Simulation summary

Experimentally, Cs2PuCl6 (P-3m1) has a refractive index of 1.699 (at 589 nm, least principal value). According to hybrid DFT (HSE06), Cs$_{2}$PuCl$_{6}$ in #164 has an electronic part of the relative permittivity (ε$_{el}$) of 2.95, a refr. index of 1.72, a double refraction of 0.044, a sub-bandgap reflectance of 0.070 and an electronic part of the polarisability (α$_{el}$) of 26.6 Å³ per formula unit.
According to r2SCAN + spin-orbit coupling, valence-band holes in SrP$_{3}$ in #12 (remark: The undoped crystal's own electrons and holes change the coefficient by 10 μV/K or more up to 10¹⁹ per cm³ at 300 K, up to 10²⁰ at 600 K and up to 10²⁰ at 900 K, and the second set's often at heavier doping and lower temperature too. Those values hang on the gap, and on giving electrons and holes the same relaxation time. r2SCAN can close a real gap. HSE06 gives these bands a gap of 0.31 eV) has a thermopower S with 1e+18 carriers/cm³ at 600 K of 35 uV/K, a thermopower S with 1e+19 carriers/cm³ at 600 K of 93 uV/K, a thermopower S with 1e+20 carriers/cm³ at 600 K of 146 uV/K and a thermopower S with 1e+21 carriers/cm³ at 600 K of 31 uV/K.
According to r2SCAN+rVV10 and HSE06, Rb$_{2}$CoSe$_{2}$ in #72 has an electronic part of the relative permittivity (ε$_{el}$) of 4.03, a lattice contribution to the permittivity ε$_{latt}$ of 2.79, a refr. index of 2.01, a double refraction of 0.245, a sub-bandgap reflectance of 0.112 and an electronic part of the polarisability (α$_{el}$) of 18.6 Å³ per formula unit.
At the DFT (r2SCAN) level, Hf$_{4}$C$_{3}$ in #166 shows a vibrational free energy F$_{vib}$ at T = 50 K of 61 meV per atom, a vibrational free energy F$_{vib}$ at T = 100 K of 59 meV per atom, a vibrational free energy F$_{vib}$ at T = 200 K of 47 meV per atom, a vibrational free energy F$_{vib}$ at T = 298 K of 27 meV per atom, a vibrational free energy F$_{vib}$ at T = 600 K of -70 meV per atom and a vibrational free energy F$_{vib}$ at T = 1000 K of -255 meV per atom.